With hybrid DFT (HSE06), we obtain for V_Ti in triclinic TiCa4N4 (No. 2) a transition level (4+/3+) above Ev of 0.71 eV, a transition level (4+/3+) below Ec of 1.78 eV, a double acceptor level (−/2−) above Ev of 1.84 eV and a double acceptor level (−/2−) below Ec of 0.64 eV.
Calculations on H_i in cubic AgBa2Sb (No. 225) with hybrid DFT (HSE06) (remark: further charges may be stable) yield a transition level (+/−) above Ev of 0.41 eV and a transition level (+/−) below Ec of 0.07 eV.